Hf3Fe2Ni (P4/mmm), +3% axial strain in the [100] direction by GGA-PBEsol => density of states within about 0.2 eV of the Fermi energy 0.891 states/eV per atom, uniaxial stress σ (positive in tension) 5.708 GPa